Relaxed structures from a DFT study of randomly placed Rh atoms on Si sites in RhSi (Pnma); 12.0 per 100 lattice sites, or 24% of the Si sites

They can include metastable forms, forms that only their symmetry keeps from distorting, and reference structures, such as a clean host or a free molecule. Many lattices were held, and may come from another functional. Learned potentials proposed many of the starting structures, and made any amorphous part.

A periodic cell (124 Rh and 76 Si atoms), relaxed in PBEsol with the lattice free:
200
Lattice="11.391 0.1617 6.8886 5.6125 0.4519 -13.6393 0.4356 13.991 -0.3468" pbc="T T T"
Rh 5.892 6.898 -12.967
Rh 5.965 12.266 -12.677
Rh 6.05 9.583 -12.63
Rh 5.488 1.682 -12.43
Rh 5.664 4.374 -12.009
Rh 8.264 1.476 -11.707
Rh 8.744 10.012 -11.592
Rh 8.485 4.272 -11.456
Si 10.435 14.206 -11.149
Si 5.033 7.841 -10.98
Rh 5.298 13.81 -10.851
Si 10.373 8.502 -10.657
Si 9.887 5.937 -10.571
Si 10.315 2.714 -10.535
Si 10.412 11.452 -10.52
Rh 6.801 6.291 -10.416
Rh 4.95 10.207 -10.34
Rh 7.06 11.868 -10.326
Rh 4.781 2.589 -10.161
Si 7.125 9.427 -10.054
Rh 4.242 5.65 -9.999
Si 6.753 0.912 -9.841
Si 6.689 3.858 -9.83
Rh 9.067 13.422 -9.47
Rh 8.627 2.291 -9.072
Rh 8.779 7.903 -9.048
Rh 11.452 5.118 -8.917
Rh 8.959 10.799 -8.778
Rh 14.539 13.737 -8.756
Rh 8.567 5.086 -8.749
Rh 6.028 7.941 -8.464
Rh 11.569 7.984 -8.452
Rh 14.26 2.59 -8.378
Rh 6.161 13.402 -8.359
Rh 11.729 10.833 -8.346
Rh 11.802 13.635 -8.189
Rh 11.535 2.405 -8.079
Rh 5.825 5.11 -7.964
Rh 6.312 10.633 -8.044
Si 4.375 11.974 -7.851
Rh 6.014 2.2 -7.85
Si 4.028 0.92 -7.492
Si 15.432 6.329 -7.546
Si 9.867 3.779 -7.378
Si 9.879 6.498 -7.411
Si 4.12 6.972 -7.442
Si 15.666 9.28 -7.342
Si 9.978 9.355 -7.298
Rh 4.116 9.56 -7.282
Si 15.601 12.197 -7.278
Si 9.974 12.415 -7.297
Si 9.641 1.09 -7.206
Si 4.175 3.58 -7.245
Rh 13.542 4.837 -6.984
Si 15.299 1.035 -6.929
Si 15.746 3.674 -6.862
Rh 8.172 13.908 -6.948
Si 13.346 7.895 -6.741
Si 7.558 8.217 -6.744
Si 13.435 10.834 -6.654
Rh 8.044 2.707 -6.451
Si 7.592 5.077 -6.464
Si 7.925 11.09 -6.532
Si 13.528 13.727 -6.534
Si 13.099 2.666 -6.213
Rh 11.626 6.542 -5.91
Rh 5.956 6.78 -5.737
Rh 3.321 12.159 -5.689
Rh 6.073 12.307 -5.742
Rh 11.242 3.949 -5.561
Rh 11.709 9.422 -5.624
Rh 11.713 12.284 -5.619
Rh 5.687 1.063 -5.408
Rh 5.721 3.814 -5.394
Rh 14.694 6.566 -5.369
Rh 2.975 1.012 -5.348
Rh 11.319 1.163 -5.344
Rh 8.799 6.728 -5.301
Rh 6.015 9.571 -5.309
Rh 2.892 3.855 -5.187
Rh 3.318 6.604 -5.217
Rh 14.558 9.345 -5.223
Rh 8.925 9.439 -5.08
Rh 14.591 12.19 -5.047
Rh 3.094 9.455 -4.852
Rh 8.891 12.31 -4.839
Rh 14.205 1.245 -4.709
Rh 8.537 1.211 -4.507
Rh 14.155 4.082 -4.467
Rh 8.367 4.177 -4.344
Si 10.737 7.792 -4.109
Si 10.573 10.85 -3.96
Si 10.633 13.804 -4.012
Si 4.426 2.468 -3.864
Si 4.813 8.013 -3.917
Si 4.528 11.195 -3.862
Si 2.325 13.638 -3.949
Si 10.219 2.819 -3.735
Rh 4.988 13.617 -3.686
Si 7.148 6.198 -3.636
Rh 10.516 5.491 -3.504
Rh 4.894 5.484 -3.447
Rh 13.005 6.505 -3.436
Si 7.221 9.103 -3.395
Si 12.692 12.303 -3.424
Si 12.696 9.242 -3.334
Si 6.98 12.247 -3.285
Si 6.654 0.802 -3.247
Si 12.39 1.221 -3.159
Si 6.511 3.743 -2.974
Si 12.502 4.346 -2.788
Rh 8.813 7.69 -2.668
Rh 2.733 1.508 -2.469
Rh 3.009 7.276 -2.476
Rh 14.708 8.326 -2.533
Rh 14.515 13.753 -2.489
Rh 14.163 10.961 -2.357
Rh 8.83 13.686 -2.43
Rh 8.706 10.748 -2.313
Rh 8.346 2.447 -2.052
Rh 3.135 10.101 -2.135
Rh 5.897 10.403 -2.047
Rh 13.999 2.609 -1.915
Rh 6.005 7.504 -1.946
Rh 11.703 13.798 -1.859
Rh 3.063 4.377 -1.818
Rh 11.36 7.986 -1.786
Rh 5.433 1.993 -1.687
Rh 8.362 5.21 -1.716
Rh 11.467 10.884 -1.707
Rh 3.11 12.787 -1.71
Rh 11.29 2.601 -1.593
Rh 5.898 13.021 -1.138
Rh 13.999 5.319 -1.038
Rh 5.757 4.63 -0.877
Rh 11.165 5.343 -0.93
Si 4.136 6.229 -0.656
Si 9.997 12.58 -0.645
Si 9.326 6.945 -0.469
Si 3.644 0.696 -0.414
Si 9.593 3.714 -0.383
Si 1.898 7.922 -0.394
Rh 7.706 8.85 -0.407
Si 9.959 9.472 -0.45
Rh 4.161 8.589 -0.25
Si 7.55 11.285 -0.26
Si 13.508 13.825 -0.281
Si 4.668 11.114 -0.173
Rh 1.863 2.55 -0.107
Rh 13.347 8.18 -0.131
Si 2.111 10.581 -0.056
Si 13.38 10.785 -0.076
Si 7.46 2.006 0.112
Si 1.804 13.61 0.099
Si 4.165 3.2 0.169
Si 1.936 4.893 0.246
Rh 9.784 1.372 0.256
Si 12.919 2.6 0.276
Rh 8.136 13.66 0.264
Si 7.528 5.347 0.521
Si 12.706 5.845 0.799
Rh 11.785 12.73 0.866
Rh 5.414 1.253 1.031
Rh 11.032 7.389 1.008
Rh 11.594 9.983 1.133
Rh 5.726 6.71 1.256
Rh 3.27 12.207 1.365
Rh 11.361 3.922 1.471
Rh 2.99 6.728 1.478
Rh 5.921 9.441 1.521
Rh 6.261 12.127 1.565
Rh 8.558 3.576 1.675
Rh 8.417 7.204 1.836
Rh 8.559 10.045 1.775
Rh 5.772 3.955 1.895
Rh 11.702 1.327 2.251
Rh 9.109 12.511 2.284
Rh 8.908 1.147 2.728
Si 10.372 6.223 3.04
Rh 10.391 8.729 3.122
Si 10.669 11.055 3.067
Si 11.012 13.658 3.15
Rh 12.67 5.76 3.154
Rh 12.894 11.655 3.171
Si 6.905 6.215 3.336
Si 10.204 3.026 3.427
Si 12.73 8.939 3.41
Rh 6.499 0.396 3.453
Si 7.149 2.825 3.544
Si 7.2 9.01 3.502
Si 12.726 3.398 3.581
Si 7.242 11.912 3.713
Rh 8.742 4.828 4.131
Rh 8.712 7.526 4.705
Rh 8.871 10.399 4.705
Rh 11.557 7.374 5.002
Rh 11.374 1.78 5.062
Rh 11.683 10.243 5.242
Rh 11.708 13.052 5.295
Rh 11.624 4.543 5.442

A periodic cell (124 Rh and 76 Si atoms), relaxed in PBEsol with the lattice free:
200
Lattice="5.9098 -8.5799 -6.6772 -11.7243 -8.4159 -0.1595 -5.9454 5.4786 -13.0412" pbc="T T T"
Rh -5.775 -5.479 -18.186
Rh -8.925 -10.902 -17.772
Rh -9.062 -8.265 -17.754
Rh -2.893 -5.002 -17.715
Rh -3.167 -2.226 -17.459
Si -13.081 -9.272 -16.843
Si -7.131 -7.19 -16.826
Rh -11.129 -10.671 -16.69
Si -6.94 -4.045 -16.58
Si -1.342 -3.513 -16.634
Rh -4.861 -7.838 -16.481
Rh -10.684 -4.675 -16.517
Rh -6.97 -9.835 -16.33
Si -10.86 -7.866 -16.262
Si -4.664 -5.395 -16.017
Si 1.045 -4.776 -16.009
Si -4.872 -2.416 -15.924
Si -4.815 0.588 -15.913
Rh -9.015 -6.563 -15.529
Rh -2.688 -6.593 -15.386
Rh -8.547 -1.014 -15.364
Rh -8.879 -11.941 -15.175
Rh -14.689 -6.284 -15.243
Rh -9.231 -9.315 -15.104
Rh -3.04 -3.796 -14.952
Rh -3.092 -0.841 -14.99
Rh -8.621 -3.888 -14.819
Rh -11.903 -6.341 -14.676
Rh -12.011 -9.22 -14.589
Rh 0.007 -6.47 -14.564
Rh -6.164 -6.572 -14.515
Rh -5.872 -0.861 -14.401
Rh -5.849 -3.849 -14.345
Rh -0.174 -3.661 -14.278
Rh -5.483 -9.137 -14.226
Rh -5.955 2.257 -14.197
Si -13.494 -4.519 -14.12
Rh -11.219 -3.506 -14.124
Si -8.069 -7.79 -13.751
Si -13.707 -7.692 -13.681
Si -7.544 -10.418 -13.637
Si -1.715 -7.935 -13.427
Si -1.868 -5.29 -13.424
Si -1.946 -2.279 -13.399
Si -7.662 -2.224 -13.38
Si -7.648 0.556 -13.368
Si -7.554 3.841 -13.257
Rh -15.525 -3.767 -13.224
Rh -13.472 -2.272 -13.179
Rh -3.905 -6.954 -13.068
Rh -9.863 -5.986 -13.123
Si -7.572 -5.263 -13.14
Si -9.982 -11.973 -12.963
Si -10.167 -9.183 -12.966
Rh -9.733 -0.881 -13.043
Si 1.761 -6.487 -12.856
Si -4.085 -0.811 -12.768
Si -4.075 2.282 -12.758
Si -4.031 -3.9 -12.696
Si -9.682 -3.792 -12.425
Si -4.188 -9.113 -12.252
Si -10.374 1.231 -12.269
Rh -11.917 -7.744 -12.204
Rh -12.229 -5.103 -12.186
Rh -6.311 -7.815 -12.098
Rh -5.83 -10.83 -11.867
Rh 0.151 -7.998 -11.897
Rh -12.271 -0.09 -11.948
Rh 0.028 -5.106 -11.801
Rh -5.779 -2.317 -11.793
Rh -0.083 -2.202 -11.786
Rh -5.757 0.676 -11.805
Rh -5.704 -5.251 -11.692
Rh -5.88 3.925 -11.574
Rh -8.921 -7.86 -11.526
Rh -11.358 -2.512 -11.542
Rh -8.874 -13.472 -11.391
Rh -2.808 -10.838 -11.386
Rh -8.755 -10.63 -11.41
Rh -2.939 -2.266 -11.196
Rh -2.98 0.696 -11.238
Rh -2.775 -5.248 -11.114
Rh -8.447 0.677 -11.1
Rh -2.404 -8.098 -11.027
Rh -14.808 -4.966 -11.012
Rh -8.588 -2.273 -10.967
Rh -8.565 -5.172 -10.871
Si -7.152 -15.023 -10.428
Si -7.097 -12.196 -10.288
Si -6.73 -9.25 -10.345
Si -1.197 -0.658 -10.259
Si -6.859 2.236 -10.267
Si -12.904 -6.324 -10.232
Si -6.869 -3.785 -10.155
Si -1.138 -3.68 -10.216
Si -12.969 -3.617 -10.222
Si -6.855 -0.817 -10.198
Si -0.807 -9.559 -10.124
Rh -4.686 -7.62 -10.073
Si -0.842 -6.615 -10.111
Rh -4.819 -13.041 -9.884
Rh -10.857 -7.641 -9.85
Rh -10.918 -4.814 -9.884
Si -10.596 -10.244 -9.729
Rh -7.191 -6.949 -9.723
Si 1.091 -5.011 -9.55
Si -4.762 -2.273 -9.568
Si -4.804 0.765 -9.576
Si -4.554 -10.744 -9.535
Si -4.683 -5.301 -9.529
Si -10.501 -1.931 -9.38
Si 1.526 -8.357 -9.32
Rh -2.55 -12.241 -8.959
Rh -8.592 -9.087 -9.022
Rh -8.986 -11.886 -8.742
Rh -3.122 -0.726 -8.681
Rh -2.799 -9.412 -8.574
Rh 2.786 -6.358 -8.595
Rh -2.98 -3.75 -8.639
Rh -2.75 -6.614 -8.45
Rh -8.838 -3.619 -8.452
Rh -8.646 -0.661 -8.532
Rh -3.115 2.181 -8.446
Rh -6.21 -14.59 -8.251
Rh -12.103 -9.135 -8.151
Rh -9.306 -6.311 -8.19
Rh -5.696 -9.196 -8.095
Rh -6.235 -11.988 -8.002
Rh -5.867 -3.701 -7.986
Rh -0.08 -3.549 -8.05
Rh -5.902 -0.766 -7.996
Rh 0.054 -6.49 -7.886
Rh -12.002 -6.233 -7.934
Rh -11.811 -3.367 -7.81
Rh -0.01 -9.369 -7.69
Rh -5.6 -6.502 -7.727
Rh 2.066 -10.975 -7.154
Si -7.751 -10.382 -7.228
Si -7.57 -7.765 -7.192
Si -2.113 -13.834 -7.14
Si -2.044 -2.208 -7.145
Si -7.881 -13.443 -7.039
Si -1.772 -10.966 -6.996
Si -7.596 -5.148 -7.008
Si -1.68 -5.06 -6.968
Si -13.711 -4.805 -7.003
Si -7.729 -2.175 -6.955
Si -2.12 0.686 -6.998
Rh 2.607 -8.484 -6.932
Si -1.685 -8.005 -6.857
Rh -4.122 -15.161 -6.789
Rh -9.891 -8.822 -6.774
Rh -3.945 -12.251 -6.733
Si -9.988 -11.595 -6.436
Si -4.042 -3.71 -6.371
Si -4.147 -0.744 -6.386
Si -3.913 -9.557 -6.349
Si -3.826 -6.557 -6.199
Si 1.806 -6.394 -6.195
Si -9.98 -3.705 -6.248
Si -10.187 -6.481 -6.021
Rh -5.869 -10.711 -5.761
Rh 5.07 -7.529 -5.817
Rh -12.125 -7.833 -5.686
Rh -0.247 -1.965 -5.721
Rh -5.749 -5.092 -5.48
Rh -11.991 -5.023 -5.451
Rh -5.88 -2.214 -5.49
Rh -5.989 -13.366 -5.375
Rh -5.565 -7.985 -5.333
Rh 0.134 -4.865 -5.321
Rh 0.12 -8.051 -5.178
Rh -8.486 -10.337 -4.99
Rh -8.408 -7.725 -4.912
Rh -3.015 -2.191 -4.937
Rh -2.586 -10.823 -4.788
Rh -8.567 -5.029 -4.753
Rh -2.683 -5.012 -4.763
Rh -2.725 -8.063 -4.689
Rh 2.918 -4.818 -4.67
Rh -3.015 0.61 -4.622
Si -6.867 -11.606 -3.814
Si -6.678 -6.493 -3.787
Si -0.884 -6.431 -3.829
Si -1.191 -3.253 -3.843
Si -6.669 -3.652 -3.738
Rh 1.046 -2.754 -3.668
Rh -10.731 -7.066 -3.638
Si -0.255 -0.739 -3.536
Rh -6.999 -8.873 -3.113
Rh -4.702 -4.917 -3.091
Si -4.493 -7.805 -3
Rh -4.81 -2.284 -2.922
Rh -9.516 -9.153 -2.731
Rh -2.352 -1.169 -2.482
Rh -8.591 -6.517 -2.386
Rh -2.609 -3.842 -2.16
Rh -5.921 -6.449 -1.553
Rh 0.007 -0.213 -1.25
Rh -5.979 -3.796 -1.059
